First-principles data

Formula  Symmetry  Functional  Result
SrNiSi₂O₆  C2/c, no. 15  r²SCAN+U  E_form -2.87 eV per atom
cubic inverse perovskite Ca₃GeO  -  r2SCAN meta-GGA  slope of ω(P) for the highest-energy phonon 12.2 cm-1/GPa; Grueneisen coefficient of the highest-lying vibrational mode 2.27; minimum mode Grüneisen parameter for frequencies at or above 50 cm-1 0.58; bulk modulus (K) 65 GPa